Simulation summary

r2SCAN+rVV10 gives a-Si3N4 with mixed NH2/NH termination (restructured, 0.9 NH2 groups/nm² exchanged for Cl) (simulation cell with a 1.16 nm² cross-section parallel to the surface) (remark: one patch of a glass that a learned potential made) a highest occupied level of the slab's upper half (relative to vacuum) of -5.26 eV and a lowest unoccupied level of the slab's upper half (relative to vacuum) of -0.93 eV.